Relaxed structures from a DFT study of the reaction N-H* + ZrCp(NMe2)3 → N-Zr(C5H5)(NMe2)2* + HNMe2 (first ligand exchange) on TiN(111), with a full layer of NH in the places of the next N

They can include metastable forms and reference structures, such as a clean host or a free molecule. Learned potentials proposed many of the starting structures, and made any amorphous part.

A slab (C11H35N51O12Ti48Zr), relaxed in r2SCAN+rVV10 with the first 48 atoms held:
158
Lattice="10.3475 0 0 -5.1737 8.9612 0 0 0 30" pbc="T T F"
O 1.725 0 6
O 6.898 0 6
O -0.862 1.494 6
O 4.311 1.494 6
O 1.725 2.987 6
O 6.898 2.987 6
O -0.862 4.481 6
O 4.311 4.481 6
O -3.449 5.974 6
O 1.725 5.974 6
O -0.862 7.468 6
O 4.312 7.468 6
Ti 3.449 0 6.95
Ti 8.623 0 6.95
Ti 0.862 1.494 6.95
Ti 6.036 1.494 6.95
Ti -1.725 2.987 6.95
Ti 3.449 2.987 6.95
Ti 0.862 4.481 6.95
Ti 6.036 4.481 6.95
Ti -1.725 5.974 6.95
Ti 3.449 5.974 6.95
Ti -4.311 7.468 6.95
Ti 0.862 7.468 6.95
N 0 0 8.169
N 5.174 0 8.169
N 2.587 1.494 8.169
N 7.761 1.494 8.169
N 0 2.987 8.169
N 5.174 2.987 8.169
N -2.587 4.481 8.169
N 2.587 4.481 8.169
N 0 5.974 8.169
N 5.174 5.974 8.169
N -2.587 7.468 8.169
N 2.587 7.468 8.169
Ti 1.725 0 9.389
Ti 6.898 0 9.389
Ti -0.862 1.494 9.389
Ti 4.311 1.494 9.389
Ti 1.725 2.987 9.389
Ti 6.898 2.987 9.389
Ti -0.862 4.481 9.389
Ti 4.311 4.481 9.389
Ti -3.449 5.974 9.389
Ti 1.725 5.974 9.389
Ti -0.862 7.468 9.389
Ti 4.312 7.468 9.389
N 3.45 0 10.611
N 8.623 0 10.612
N 0.862 1.493 10.61
N 6.036 1.493 10.61
N -1.725 2.987 10.61
N 3.449 2.987 10.61
N 0.862 4.481 10.609
N 6.036 4.482 10.609
N -1.724 5.975 10.611
N 3.449 5.976 10.612
N -4.312 7.469 10.612
N 0.863 7.468 10.612
Ti 0 0.001 11.838
Ti 2.584 1.492 11.833
Ti 7.759 1.493 11.834
Ti 0 2.988 11.831
Ti 5.178 2.991 11.83
Ti 2.586 4.482 11.832
Ti 7.758 4.48 11.83
Ti 0.001 5.975 11.834
Ti 5.174 5.973 11.835
Ti -2.585 7.47 11.837
Ti 2.588 7.47 11.838
Ti 0.002 8.96 11.835
N 4.313 1.491 13.043
N 1.721 2.985 13.048
N -0.862 4.479 13.044
N 4.314 4.484 13.05
N 6.896 5.972 13.05
N 1.726 0.001 13.057
N -0.861 1.491 13.052
N 6.896 2.989 13.052
N 1.723 5.977 13.054
N -0.86 7.469 13.054
N 4.31 7.469 13.054
N 1.724 8.96 13.057
Ti 8.62 0.004 14.293
Ti 0.867 1.495 14.297
Ti 6.036 1.498 14.284
Ti -1.724 2.988 14.27
Ti 3.454 2.991 14.26
Ti 0.865 4.477 14.281
Ti 6.037 4.48 14.298
Ti -1.724 5.97 14.268
Ti 3.449 5.976 14.287
Ti -4.313 7.474 14.283
Ti 0.857 7.469 14.302
Ti -1.724 8.958 14.293
N 2.597 1.499 15.347
N 2.586 4.475 15.344
N -0.002 0.002 15.363
N 5.17 0.008 15.362
N 7.762 1.498 15.355
N 0 2.99 15.359
N 5.169 2.984 15.355
N -2.581 4.483 15.355
N -0.004 5.965 15.35
N 5.175 5.977 15.359
N -2.587 7.464 15.353
N 2.587 7.467 15.365
H 10.327 0.012 16.378
H 5.162 0.102 16.374
H 7.751 1.531 16.369
H 2.692 1.559 16.353
H -0.074 2.983 16.37
H 5.08 2.962 16.368
H 2.588 4.445 16.357
H -2.548 4.465 16.369
H -0.03 5.906 16.362
H 5.194 6.029 16.371
H -2.561 7.361 16.361
H 2.604 7.456 16.38
H 0.487 7.379 17.637
H 6.053 4.449 17.699
H -3.054 8.932 17.665
H 3.822 5.281 17.772
H 1.521 2.558 17.893
H 7.296 0.144 18.035
H -1.16 7.543 18.25
C -0.11 7.683 18.508
C 2.045 0.515 18.596
C 1.722 1.885 18.716
H 6.544 3.081 18.694
C 5.888 3.955 18.668
C 3.659 4.759 18.727
N 4.493 3.581 18.839
H 2.601 4.506 18.795
N 5.346 0.095 18.874
C 6.786 0.258 19.005
H 0.14 6.989 19.329
H 7.046 1.236 19.417
H 6.222 4.646 19.459
H 3.882 5.486 19.526
Zr 4.156 1.664 19.571
H 2.036 8.465 19.687
C 2.258 0.002 19.899
C 1.736 2.22 20.091
H -2.64 7.948 20.146
H 1.544 3.196 20.513
C 2.063 1.054 20.824
N 5.093 1.938 21.394
H 4.818 4.012 21.509
H 0.275 8.846 21.654
H 2.157 0.984 21.897
C 5.446 0.813 22.233
C 5.079 3.169 22.152
H 6.064 3.374 22.599
H 6.45 0.938 22.667
H 4.354 3.138 22.983
H 4.747 0.685 23.076

A slab (C11H35N51O12Ti48Zr), relaxed in r2SCAN+rVV10 with the first 48 atoms held:
158
Lattice="10.3475 0 0 -5.1737 8.9612 0 0 0 30" pbc="T T F"
O 1.725 0 6
O 6.898 0 6
O -0.862 1.494 6
O 4.311 1.494 6
O 1.725 2.987 6
O 6.898 2.987 6
O -0.862 4.481 6
O 4.311 4.481 6
O -3.449 5.974 6
O 1.725 5.974 6
O -0.862 7.468 6
O 4.312 7.468 6
Ti 3.449 0 6.95
Ti 8.623 0 6.95
Ti 0.862 1.494 6.95
Ti 6.036 1.494 6.95
Ti -1.725 2.987 6.95
Ti 3.449 2.987 6.95
Ti 0.862 4.481 6.95
Ti 6.036 4.481 6.95
Ti -1.725 5.974 6.95
Ti 3.449 5.974 6.95
Ti -4.311 7.468 6.95
Ti 0.862 7.468 6.95
N 0 0 8.169
N 5.174 0 8.169
N 2.587 1.494 8.169
N 7.761 1.494 8.169
N 0 2.987 8.169
N 5.174 2.987 8.169
N -2.587 4.481 8.169
N 2.587 4.481 8.169
N 0 5.974 8.169
N 5.174 5.974 8.169
N -2.587 7.468 8.169
N 2.587 7.468 8.169
Ti 1.725 0 9.389
Ti 6.898 0 9.389
Ti -0.862 1.494 9.389
Ti 4.311 1.494 9.389
Ti 1.725 2.987 9.389
Ti 6.898 2.987 9.389
Ti -0.862 4.481 9.389
Ti 4.311 4.481 9.389
Ti -3.449 5.974 9.389
Ti 1.725 5.974 9.389
Ti -0.862 7.468 9.389
Ti 4.312 7.468 9.389
N 3.45 0 10.61
N 8.623 0.001 10.612
N 0.862 1.494 10.61
N 6.037 1.494 10.612
N -1.725 2.987 10.612
N 3.45 2.987 10.61
N 0.862 4.481 10.609
N 6.036 4.481 10.611
N -1.725 5.974 10.61
N 3.449 5.975 10.611
N -4.312 7.468 10.611
N 0.863 7.468 10.61
Ti 0 0 11.835
Ti 2.588 1.495 11.831
Ti 7.76 1.494 11.838
Ti 0.001 2.988 11.833
Ti 5.174 2.988 11.837
Ti -2.586 4.482 11.835
Ti 2.59 4.477 11.832
Ti -0.004 5.975 11.831
Ti 5.172 5.976 11.836
Ti -2.585 7.468 11.83
Ti 2.587 7.472 11.836
Ti 0.002 8.96 11.834
N 1.725 0 13.045
N 1.728 2.986 13.049
N 1.724 5.976 13.042
N 6.9 0 13.058
N 4.312 1.496 13.05
N 9.483 1.491 13.055
N 6.898 2.986 13.053
N -0.866 4.481 13.05
N 4.31 4.479 13.054
N -3.448 5.974 13.051
N -0.862 7.465 13.051
N 4.31 7.471 13.056
Ti 3.449 0.001 14.268
Ti 0.866 1.501 14.278
Ti 6.037 1.49 14.288
Ti -1.725 2.989 14.287
Ti 3.447 2.992 14.298
Ti 0.859 4.485 14.265
Ti 6.032 4.477 14.283
Ti -1.722 5.978 14.294
Ti 3.453 5.975 14.279
Ti -4.308 7.469 14.279
Ti 0.86 7.467 14.286
Ti 3.45 8.955 14.309
N 0.005 2.99 15.345
N 2.58 4.488 15.348
N 0.009 0.004 15.354
N 5.169 0.001 15.354
N 2.586 1.491 15.357
N 7.762 1.497 15.365
N 5.174 2.985 15.362
N 7.758 4.482 15.356
N 0.006 5.973 15.358
N 5.176 5.973 15.352
N -2.59 7.472 15.357
N 2.582 7.459 15.359
H 0.087 0.061 16.363
H 2.647 1.423 16.367
H 7.771 1.519 16.38
H 5.187 2.938 16.376
H 0.016 3.019 16.358
H 2.506 4.55 16.357
H 7.69 4.495 16.367
H 0.049 5.904 16.372
H 5.193 6.028 16.364
H 2.508 7.341 16.366
H -2.588 7.509 16.371
H -0.028 8.943 16.369
H 4.078 8.027 17.547
H -1.433 3.672 17.711
H 2.02 2.845 17.817
H 4.136 4.468 17.769
H -1.714 6.054 17.753
H 1.78 8.897 17.797
H 4.602 6.645 18.515
C 3.983 7.542 18.528
H -0.198 2.895 18.709
C 2.508 3.265 18.687
C -0.904 3.725 18.674
C 3.624 4.13 18.661
C -1.221 6.066 18.737
N -0.239 5 18.85
N 2.601 7.229 18.829
C 1.818 8.455 18.805
H -0.763 7.05 18.86
H 0.791 8.282 19.137
H 4.405 8.233 19.277
H 7.421 0.251 19.481
H -1.659 3.556 19.46
H -2.007 5.973 19.505
Zr 1.647 5.528 19.57
C 2.124 3.087 20.039
C 3.929 4.489 19.997
H 4.722 5.152 20.314
H 1.297 2.491 20.396
C 3.006 3.841 20.849
N 1.019 6.327 21.371
H -0.686 5.119 21.555
H 2.654 7.628 21.558
H 2.972 3.915 21.925
C -0.054 5.769 22.165
C 1.851 7.205 22.165
H -0.69 6.562 22.588
H 1.265 8.039 22.581
H 0.323 5.177 23.015
H 2.311 6.681 23.02

A slab (C11H35N51O12Ti48Zr), relaxed in r2SCAN+rVV10 with the first 48 atoms held:
158
Lattice="10.3475 0 0 -5.1737 8.9612 0 0 0 30" pbc="T T F"
O 1.725 0 6
O 6.898 0 6
O -0.862 1.494 6
O 4.311 1.494 6
O 1.725 2.987 6
O 6.898 2.987 6
O -0.862 4.481 6
O 4.311 4.481 6
O -3.449 5.974 6
O 1.725 5.974 6
O -0.862 7.468 6
O 4.312 7.468 6
Ti 3.449 0 6.95
Ti 8.623 0 6.95
Ti 0.862 1.494 6.95
Ti 6.036 1.494 6.95
Ti -1.725 2.987 6.95
Ti 3.449 2.987 6.95
Ti 0.862 4.481 6.95
Ti 6.036 4.481 6.95
Ti -1.725 5.974 6.95
Ti 3.449 5.974 6.95
Ti -4.311 7.468 6.95
Ti 0.862 7.468 6.95
N 0 0 8.169
N 5.174 0 8.169
N 2.587 1.494 8.169
N 7.761 1.494 8.169
N 0 2.987 8.169
N 5.174 2.987 8.169
N -2.587 4.481 8.169
N 2.587 4.481 8.169
N 0 5.974 8.169
N 5.174 5.974 8.169
N -2.587 7.468 8.169
N 2.587 7.468 8.169
Ti 1.725 0 9.389
Ti 6.898 0 9.389
Ti -0.862 1.494 9.389
Ti 4.311 1.494 9.389
Ti 1.725 2.987 9.389
Ti 6.898 2.987 9.389
Ti -0.862 4.481 9.389
Ti 4.311 4.481 9.389
Ti -3.449 5.974 9.389
Ti 1.725 5.974 9.389
Ti -0.862 7.468 9.389
Ti 4.312 7.468 9.389
N 3.448 0 10.612
N 8.624 0 10.611
N 0.862 1.493 10.612
N 6.036 1.494 10.61
N -1.724 2.987 10.611
N 3.449 2.987 10.61
N 0.862 4.48 10.61
N 6.036 4.482 10.611
N -1.725 5.975 10.611
N 3.451 5.974 10.61
N -4.311 7.469 10.613
N 0.862 7.468 10.609
Ti 0.001 0.003 11.841
Ti 2.588 1.494 11.837
Ti 7.764 1.493 11.832
Ti 0 2.988 11.834
Ti 5.171 2.989 11.832
Ti -2.587 4.483 11.835
Ti 2.587 4.48 11.83
Ti 0.003 5.975 11.829
Ti 5.176 5.972 11.838
Ti -2.59 7.468 11.84
Ti 2.583 7.469 11.83
Ti 0.003 8.96 11.83
N 4.31 1.495 13.048
N 6.898 2.99 13.046
N -0.862 4.482 13.047
N 1.723 5.976 13.046
N -0.859 7.468 13.048
N 4.313 7.469 13.05
N 1.722 0 13.06
N -0.861 1.492 13.056
N 1.724 2.985 13.053
N 4.313 4.478 13.052
N 6.896 5.974 13.06
N 1.726 8.958 13.051
Ti 3.449 0.007 14.278
Ti 0.861 1.49 14.305
Ti 6.031 1.493 14.266
Ti -1.72 2.981 14.276
Ti 3.45 2.998 14.289
Ti 0.862 4.484 14.274
Ti 6.041 4.485 14.3
Ti -1.72 5.97 14.279
Ti 3.449 5.976 14.263
Ti -4.304 7.466 14.306
Ti 0.861 7.469 14.292
Ti 3.444 8.958 14.29
N 7.755 1.498 15.342
N 2.585 4.487 15.349
N -2.576 7.469 15.346
N 5.172 0.002 15.355
N 2.591 1.497 15.363
N -0.001 2.992 15.356
N 5.178 2.982 15.351
N -2.582 4.475 15.361
N 0 5.973 15.361
N 5.168 5.976 15.361
N 2.589 7.463 15.357
N 5.169 8.956 15.367
H 5.163 0.008 16.37
H 2.626 1.528 16.377
H 7.692 1.556 16.351
H 5.202 2.948 16.363
H 0.026 3.04 16.369
H -2.516 4.432 16.373
H 2.551 4.545 16.361
H -0.001 5.975 16.376
H 5.039 5.98 16.369
H 2.628 7.405 16.369
H -2.459 7.476 16.352
H 5.079 8.897 16.377
H 9.293 1.598 17.551
H -3.499 6.064 17.599
H 7.266 0.115 17.678
H 3.88 3.814 17.705
H -3.525 8.722 17.785
H 5.476 4.357 18.221
H 1.863 5.011 18.499
C -3.455 6.626 18.522
C 9.477 1.321 18.599
C 4.452 4.197 18.562
C -3.466 8.036 18.619
C 2.393 8.864 18.715
H 0.202 1.41 18.78
N 3.832 8.948 18.895
H 2.02 7.862 18.952
N 3.869 5.413 19.088
H 8.967 2.07 19.227
H 4.464 3.395 19.32
H 7.036 0.61 19.372
C 2.471 5.171 19.405
Zr 4.681 7.24 19.699
C -3.4 6.098 19.836
H 2.358 4.272 20.032
H 2.037 6.004 19.962
C -3.421 8.381 19.991
H 6.954 5.051 20.1
H 1.739 0.42 20.399
C -3.377 7.182 20.744
H 8.566 0.45 21.578
N 3.827 7.364 21.578
H -3.341 7.11 21.821
H 4.173 5.325 21.938
C 3.439 8.571 22.272
C 3.881 6.231 22.476
H 2.451 8.46 22.743
H 2.9 6.04 22.939
H 4.147 8.832 23.076
H 4.6 6.384 23.298

A slab (C11H35N51O12Ti48Zr), relaxed in r2SCAN+rVV10 with the first 48 atoms held:
158
Lattice="10.3475 0 0 -5.1737 8.9612 0 0 0 30" pbc="T T F"
O 1.725 0 6
O 6.898 0 6
O -0.862 1.494 6
O 4.312 1.494 6
O 1.725 2.987 6
O 6.898 2.987 6
O -0.862 4.481 6
O 4.312 4.481 6
O -3.449 5.974 6
O 1.725 5.974 6
O -0.862 7.468 6
O 4.312 7.468 6
Ti 3.449 0 6.95
Ti 8.623 0 6.95
Ti 0.862 1.494 6.95
Ti 6.036 1.494 6.95
Ti -1.725 2.987 6.95
Ti 3.449 2.987 6.95
Ti 0.862 4.481 6.95
Ti 6.036 4.481 6.95
Ti -1.725 5.974 6.95
Ti 3.449 5.974 6.95
Ti -4.312 7.468 6.95
Ti 0.862 7.468 6.95
N 0 0 8.17
N 5.174 0 8.17
N 2.587 1.494 8.17
N 7.761 1.494 8.17
N 0 2.987 8.17
N 5.174 2.987 8.17
N -2.587 4.481 8.17
N 2.587 4.481 8.17
N 0 5.974 8.17
N 5.174 5.974 8.17
N -2.587 7.468 8.17
N 2.587 7.468 8.17
Ti 1.725 0 9.389
Ti 6.898 0 9.389
Ti -0.862 1.494 9.389
Ti 4.312 1.494 9.389
Ti 1.725 2.987 9.389
Ti 6.898 2.987 9.389
Ti -0.862 4.481 9.389
Ti 4.312 4.481 9.389
Ti -3.449 5.974 9.389
Ti 1.725 5.974 9.389
Ti -0.862 7.468 9.389
Ti 4.312 7.468 9.389
N 3.45 0.001 10.611
N 8.624 0 10.611
N 0.863 1.495 10.612
N 6.037 1.494 10.611
N -1.724 2.987 10.612
N 3.449 2.988 10.611
N 0.863 4.481 10.611
N 6.036 4.48 10.61
N -1.725 5.975 10.611
N 3.449 5.974 10.61
N -4.311 7.468 10.61
N 0.862 7.468 10.611
Ti 0 0 11.834
Ti 5.172 0.002 11.833
Ti 2.589 1.497 11.836
Ti 7.76 1.495 11.834
Ti 0.003 2.987 11.836
Ti 5.177 2.984 11.835
Ti 2.583 4.48 11.836
Ti 7.759 4.48 11.834
Ti 0.002 5.975 11.834
Ti 5.177 5.979 11.833
Ti -2.587 7.47 11.832
Ti 2.587 7.466 11.834
N -0.861 1.494 13.05
N 4.311 4.479 13.044
N -0.862 7.47 13.047
N 1.724 -0.001 13.052
N 6.896 0.001 13.051
N 4.314 1.494 13.056
N 1.724 2.989 13.058
N 6.898 2.984 13.055
N -0.859 4.479 13.051
N -3.451 5.976 13.051
N 1.721 5.972 13.055
N 4.314 7.468 13.052
Ti 3.451 0.002 14.28
Ti 0.866 1.497 14.284
Ti 6.035 1.497 14.302
Ti 3.449 2.987 14.286
Ti 8.621 2.986 14.283
Ti 0.867 4.483 14.308
Ti 6.036 4.479 14.277
Ti -1.731 5.978 14.27
Ti 3.448 5.977 14.273
Ti 0.863 7.468 14.282
Ti 6.035 7.465 14.298
Ti 3.457 8.959 14.276
N -2.585 4.486 15.344
N 2.589 7.472 15.348
N 0.001 0.002 15.36
N 2.588 1.491 15.358
N 7.766 1.488 15.353
N -0.005 2.986 15.361
N 5.172 2.994 15.365
N 2.596 4.484 15.36
N -0.009 5.978 15.352
N 5.169 5.967 15.351
N -2.584 7.468 15.358
N 0.001 8.956 15.361
H 0.04 0.037 16.373
H 7.811 1.395 16.361
H 2.599 1.495 16.373
H -0.044 2.968 16.375
H 5.151 3.063 16.379
H -2.572 4.483 16.356
H 2.713 4.51 16.369
H 5.121 5.889 16.36
H -0.118 5.989 16.36
H -2.565 7.529 16.37
H 2.561 7.471 16.361
H -0.004 8.928 16.375
H 7.179 2.815 17.489
H 1.438 5.928 17.474
H 1.522 3.453 17.756
H 6.764 6.154 17.813
H 4.414 7.409 17.829
H 5.085 1.452 17.983
C 7.112 3.165 18.528
C 1.751 5.994 18.524
H 7.586 4.145 18.58
C 6.211 6.436 18.698
H 2.254 6.951 18.665
C 4.966 7.102 18.706
C 1.865 3.641 18.785
N 2.608 4.887 18.891
C 5.191 1.866 18.999
N 5.739 3.214 18.984
H 7.709 2.473 19.145
H 2.474 2.786 19.088
H 0.836 6.006 19.14
H 0.976 3.652 19.436
H 4.212 1.839 19.482
H 5.846 1.183 19.564
Zr 4.519 4.747 19.694
C 6.583 6.187 20.043
C 4.565 7.263 20.055
H -2.869 5.681 20.374
H 3.65 7.723 20.398
C 5.569 6.704 20.882
N 4.004 3.901 21.509
H 2.077 4.722 21.605
H 5.866 2.972 21.776
H 5.556 6.669 21.961
C 2.797 4.208 22.245
C 4.961 3.205 22.342
H 2.32 3.293 22.628
H 4.546 2.259 22.721
H 2.996 4.852 23.117
H 5.255 3.8 23.222

A slab (C9H28N50O12Ti48Zr), relaxed in r2SCAN+rVV10 with the first 48 atoms held:
148
Lattice="10.3475 0 0 -5.1737 8.9612 0 0 0 30" pbc="T T F"
O 1.725 0 6
O 6.898 0 6
O -0.862 1.494 6
O 4.311 1.494 6
O 1.725 2.987 6
O 6.898 2.987 6
O -0.862 4.481 6
O 4.311 4.481 6
O -3.449 5.974 6
O 1.725 5.974 6
O -0.862 7.468 6
O 4.312 7.468 6
Ti 3.449 0 6.95
Ti 8.623 0 6.95
Ti 0.862 1.494 6.95
Ti 6.036 1.494 6.95
Ti -1.725 2.987 6.95
Ti 3.449 2.987 6.95
Ti 0.862 4.481 6.95
Ti 6.036 4.481 6.95
Ti -1.725 5.974 6.95
Ti 3.449 5.974 6.95
Ti -4.311 7.468 6.95
Ti 0.862 7.468 6.95
N 0 0 8.169
N 5.174 0 8.169
N 2.587 1.494 8.169
N 7.761 1.494 8.169
N 0 2.987 8.169
N 5.174 2.987 8.169
N -2.587 4.481 8.169
N 2.587 4.481 8.169
N 0 5.974 8.169
N 5.174 5.974 8.169
N -2.587 7.468 8.169
N 2.587 7.468 8.169
Ti 1.725 0 9.389
Ti 6.898 0 9.389
Ti -0.862 1.494 9.389
Ti 4.311 1.494 9.389
Ti 1.725 2.987 9.389
Ti 6.898 2.987 9.389
Ti -0.862 4.481 9.389
Ti 4.311 4.481 9.389
Ti -3.449 5.974 9.389
Ti 1.725 5.974 9.389
Ti -0.862 7.468 9.389
Ti 4.312 7.468 9.389
N 3.451 0.002 10.611
N 8.619 0.002 10.614
N 0.859 1.491 10.607
N 6.035 1.496 10.612
N -1.725 2.987 10.613
N 3.447 2.986 10.611
N 0.864 4.48 10.611
N 6.039 4.481 10.611
N -1.72 5.974 10.607
N 3.45 5.973 10.608
N -4.312 7.467 10.609
N 0.863 7.471 10.614
Ti 5.181 0.008 11.836
Ti 2.572 1.488 11.832
Ti 7.752 1.495 11.836
Ti 0.001 2.979 11.829
Ti 5.172 2.992 11.836
Ti -2.573 4.488 11.831
Ti 2.592 4.49 11.836
Ti 0.002 5.976 11.835
Ti 5.165 5.976 11.832
Ti -2.582 7.465 11.819
Ti 2.592 7.458 11.832
Ti 5.173 8.96 11.833
N 4.315 1.494 13.049
N 1.731 2.981 13.044
N 6.898 5.966 13.037
N -0.862 7.464 13.048
N 4.304 7.467 13.05
N 6.889 0.014 13.059
N -0.86 1.496 13.055
N 6.898 2.98 13.052
N -0.854 4.476 13.052
N 4.306 4.491 13.055
N 1.733 5.98 13.055
N -3.454 8.953 13.05
Ti 0.862 4.472 14.242
Ti -4.306 7.47 14.241
Ti 8.623 0.004 14.277
Ti 0.867 1.49 14.312
Ti -1.721 2.999 14.302
Ti 3.452 2.968 14.261
Ti 6.036 4.461 14.262
Ti -1.725 5.965 14.295
Ti 3.454 5.988 14.298
Ti 0.869 7.462 14.291
Ti -1.733 8.954 14.278
Ti 6.003 1.543 14.377
N 2.579 1.472 15.331
N -2.575 4.488 15.339
N 0.01 5.965 15.342
N -2.595 7.453 15.347
N 2.59 7.476 15.348
N 7.763 1.496 15.363
N 0.013 2.988 15.359
N 5.154 3.01 15.363
N 5.162 5.917 15.425
N 5.17 8.943 15.353
N -0.007 8.952 15.352
N 2.651 4.461 15.464
H 2.77 1.623 16.323
H 7.498 4.488 16.325
H 2.059 4.657 16.28
H 5.492 6.378 16.271
H 0.019 0.024 16.368
H 7.803 1.504 16.377
H 0.013 3.023 16.375
H -0.079 5.889 16.35
H -2.575 7.493 16.362
H 2.622 7.526 16.36
H -0.035 8.91 16.365
Zr 4.406 4.112 17.046
H 1.338 6.609 17.442
H 3.996 6.698 17.805
N 3.631 2.453 18.032
N 6.236 4.538 18
H 3.621 0.338 18.09
H 5.229 1.086 18.051
H 1.637 1.733 18.119
H 6.632 2.476 18.141
H -2.501 5.917 18.078
H 6.225 6.648 18.109
H 1.807 3.505 18.228
H 8.066 3.498 18.272
C 3.322 6.017 18.325
C 1.888 6.157 18.255
C 4.217 1.199 18.444
C 6.811 5.786 18.444
C 2.264 2.552 18.514
C 6.997 3.425 18.538
C 1.342 5.672 19.432
H 4.273 1.118 19.538
H 6.857 5.846 19.542
H 2.219 2.509 19.61
H 6.938 3.373 19.635
C 3.604 5.485 19.632
H 0.285 5.604 19.66
H 4.587 5.31 20.044
C 2.401 5.249 20.277
H 2.287 4.803 21.256

A slab (C9H28N50O12Ti48Zr), relaxed in r2SCAN+rVV10 with the first 48 atoms held:
148
Lattice="10.3475 0 0 -5.1737 8.9612 0 0 0 30" pbc="T T F"
O 1.725 0 6
O 6.898 0 6
O -0.862 1.494 6
O 4.311 1.494 6
O 1.725 2.987 6
O 6.898 2.987 6
O -0.862 4.481 6
O 4.311 4.481 6
O -3.449 5.974 6
O 1.725 5.974 6
O -0.862 7.468 6
O 4.312 7.468 6
Ti 3.449 0 6.95
Ti 8.623 0 6.95
Ti 0.862 1.494 6.95
Ti 6.036 1.494 6.95
Ti -1.725 2.987 6.95
Ti 3.449 2.987 6.95
Ti 0.862 4.481 6.95
Ti 6.036 4.481 6.95
Ti -1.725 5.974 6.95
Ti 3.449 5.974 6.95
Ti -4.311 7.468 6.95
Ti 0.862 7.468 6.95
N 0 0 8.169
N 5.174 0 8.169
N 2.587 1.494 8.169
N 7.761 1.494 8.169
N 0 2.987 8.169
N 5.174 2.987 8.169
N -2.587 4.481 8.169
N 2.587 4.481 8.169
N 0 5.974 8.169
N 5.174 5.974 8.169
N -2.587 7.468 8.169
N 2.587 7.468 8.169
Ti 1.725 0 9.389
Ti 6.898 0 9.389
Ti -0.862 1.494 9.389
Ti 4.311 1.494 9.389
Ti 1.725 2.987 9.389
Ti 6.898 2.987 9.389
Ti -0.862 4.481 9.389
Ti 4.311 4.481 9.389
Ti -3.449 5.974 9.389
Ti 1.725 5.974 9.389
Ti -0.862 7.468 9.389
Ti 4.312 7.468 9.389
N 3.454 0.002 10.611
N 8.616 0.003 10.613
N 0.859 1.491 10.606
N 6.034 1.497 10.616
N 3.45 2.985 10.611
N 8.618 2.988 10.613
N 0.864 4.481 10.609
N 6.04 4.479 10.613
N -1.718 5.973 10.609
N 3.451 5.972 10.609
N -4.31 7.464 10.607
N 0.863 7.473 10.615
Ti 5.18 0.005 11.846
Ti 2.578 1.489 11.827
Ti 7.753 1.496 11.842
Ti -0.003 2.985 11.815
Ti 5.168 2.997 11.848
Ti -2.576 4.489 11.842
Ti 2.591 4.485 11.827
Ti 0.008 5.976 11.838
Ti 5.171 5.978 11.829
Ti -2.58 7.464 11.816
Ti 2.591 7.459 11.831
Ti 5.171 8.954 11.821
N -0.861 1.494 13.042
N 1.735 2.986 13.033
N 1.726 5.983 13.049
N 6.898 5.963 13.044
N 4.303 7.462 13.045
N -3.452 8.947 13.035
N 6.89 0.015 13.067
N 4.317 1.496 13.056
N 6.898 2.986 13.064
N -0.855 4.479 13.053
N 4.304 4.489 13.056
N -0.861 7.466 13.055
Ti 0.855 4.474 14.238
Ti -4.298 7.47 14.227
Ti 3.443 0.008 14.277
Ti 0.857 1.488 14.261
Ti -1.712 3.003 14.307
Ti 3.463 2.956 14.299
Ti 6.047 4.458 14.295
Ti -1.716 5.988 14.299
Ti 3.429 5.975 14.261
Ti 0.87 7.48 14.311
Ti 3.451 8.952 14.287
Ti 6.009 1.557 14.379
N 2.564 1.487 15.322
N 7.78 1.492 15.347
N 0.011 2.984 15.339
N -2.599 7.468 15.35
N 2.591 7.471 15.349
N 5.181 8.944 15.331
N 5.164 0.006 15.366
N 5.143 3.038 15.382
N -2.57 4.493 15.356
N 2.617 4.46 15.449
N 5.151 5.907 15.448
N 0.014 5.972 15.353
H 5.383 6.555 16.204
H 0.118 0.09 16.335
H 2.555 1.442 16.346
H 0.131 2.913 16.35
H 2.01 4.359 16.272
H 2.702 7.326 16.349
H 5.102 0.019 16.381
H 7.886 1.459 16.354
H 7.673 4.507 16.368
H 0.002 5.949 16.368
H -2.585 7.538 16.363
Zr 4.378 4.392 17.013
H 6.433 2.152 17.385
H 4.134 8.241 17.865
H 5.605 7.243 17.965
H 7.852 2.976 18.08
N 3.787 6.16 18.066
C 6.775 2.77 18.214
H 0.146 1.247 18.274
N 5.991 3.986 18.284
H 1.781 5.565 18.331
H 2.019 7.316 18.304
C 4.575 7.341 18.329
H -2.728 8.803 18.347
C 2.357 0.92 18.404
C 1.143 1.661 18.366
C 1.445 3.008 18.506
C 3.409 1.814 18.582
C 2.871 3.142 18.615
H 0.719 3.805 18.601
C 2.465 6.358 18.63
H 4.447 1.553 18.735
H 6.686 2.188 19.145
H 3.34 3.936 19.197
H 7.418 5.04 19.441
H 4.651 7.559 19.407
C 6.366 4.715 19.483
H 5.739 5.59 19.627
H 2.483 6.386 19.732
H 6.267 4.078 20.374
